Crystal, Space group, System, Method, Result
GeAsSe, No. 52, Si dopant on a Se site (Si_{Se}), r2SCAN+rVV10, "distance from the Si atom to its nearest neighbour, Ge (charge -2) 2.39 Å; displacement of the Si atom from the lattice site (charge -2) 0.40 Å"
orthorhombic GeSe, -, Si dopant on a Se site (Si_{Se}), DD-RSH-CAM, "distance from the Si atom to its nearest neighbour, Ge (charge 0) 2.46 Å; displacement of the Si atom from the lattice site (charge 0) 0.75 Å; distance from the Si atom to its nearest neighbour, Ge (charge -2) 2.44 Å; displacement of the Si atom from the lattice site (charge -2) 0.10 Å"